| compound | symmetry | functional | bulk modulus [GPa] | measured |
|---|---|---|---|---|
| bct tin | I4/mmm | r²SCAN | 51 | bulk modulus 56.65 GPa (body-centered tetragonal, high-pressure phase, extrapolated to zero pressure, diamond anvil XRD) |
| ordered Cd0.5Hg0.5S0.5Te0.5 | P3m1 | PBEsol | 48 | - |
| ordered Mg0.25Hg0.25Zn0.5S | P3m1 | PBE | 60 | - |
| ZnGe2O5 | Cmcm | SevenNet-l3i5 (machine-learned potential) | 166 | - |